At the r2SCAN+rVV10 level, the reaction N-H* + Ru(PhEt)(Et-chd) → N-Ru(PhEt)(Et-chd·H)* (Ru(PhEt)(Et-chd) = (1-ethyl-1,4-cyclohexadiene)(ethylbenzene)ruthenium) on amorphous Si3N4 slab terminated by F (4.3 per nm²) and NH (4.3 per nm²) (slab cell with a surface area of 1.16 nm²) (remark: its edge-sharing tetrahedra may be unusually reactive; one patch of a glass that a learned potential made; the path runs on past a lower product; the slab has a lower form) shows a length of the new H-C bond in the product of 1.20 Å and a length of the new Ru-N bond in the product of 2.11 Å.